Within the study of a defect (r2SCAN, against HSE06's band edges), aluminum-site beryllium in ZnAlPS (R3m) is found to have a dopant defect formation energy with EF at the centre of the gap of 0.54 eV.

Platinum-site iridium in Pt(CH5N)2(C5H6ON3)2·4H2O (P-1) was studied in the study of a defect (r2SCAN+rVV10, against HSE06's band edges), where its dopant defect formation energy with EF at the centre of the gap equals 1.47 eV.

Yttrium-site calcium in CaFe2O4-type SrY2O4 was studied in the study of a defect (r2SCAN, against HSE06's band edges, with one trapped carrier's self-interaction removed), where its dopant defect formation energy with EF at the centre of the gap equals -0.39 eV.

Al on Ti's site in Ba3SrTi4O12 (I4mm) was studied in the study of a defect (r2SCAN, against HSE06's band edges), where its dopant defect formation energy with EF at the centre of the gap equals 0.27 eV.